Computed values

Formula & Space group & Case & Method & Remark & Result \\
\hline
β-silicon carbide & - & pair made of antisite carbon on the silicon sublattice and antisite carbon on the silicon sublattice, 3C, q = +1, S = 1/2, approx. Cs point group & PBEsol on HSE06 geometries & - & summed spin population Σρ(C) 0.92 electrons; summed spin population Σρ(Si) 0.08 electrons \\
C & Fd-3m & Ge on C's site next to Mg on C's site, charge +1, spin 1/2, about Cs symmetry & HSE & - & summed spin population Σρ(C) 0.98 electrons; summed spin population Σρ(Ge) -0.01 electrons; summed spin population Σρ(Mg) 0.03 electrons \\
monoclinic HfO2 & P21/c & C on O's site next to Nb on Hf's site, charge 0, spin 1/2, on the O site with 4 Hf at a mean 2.20 Å, about C1 symmetry & DD-PBE0 on HSE06 geometries & this charge is never the stable one & summed spin population Σρ(C) 0.69 electrons; summed spin population Σρ(Hf) 0.10 electrons; summed spin population Σρ(Nb) -0.01 electrons; summed spin population Σρ(O) 0.22 electrons \\